Simulation summary

compound & case & theory & remark & result \\
\hline
melt-quenched amorphous InGaZnO$_4$ (quench rate 270 K/ps) & In atom (bonded to 5 O at 2.04 to 2.22 Å), defect-free, melt-quenched sample 1 & r2SCAN with semicore states & such values missed their lab check, which had only other elements; a learned potential made the glass & ¹¹⁵In NQCC (C_Q) -239 MHz \\
gas-phase dissociation PCl2(SMe)⁺ → PCl2⁺ + SMe & - & ωB97M-V//ωB97X-D3(BJ) & not checked against measurements & energy of dissociation at 0 K 2.20 eV \\